crystal  system  functional  remark  maximum C–O bond distance in the adsorbate [Å]
Co(CO)4 adsorbed on the H-precovered (12.8 nm⁻²), Co/Si-terminated CoSi(100) surface  1.17 nm² surface supercell  rev-vdW-DF2  the layer rearranges into a higher form than its reference, and a lower one may exist; it may split as it lands  1.28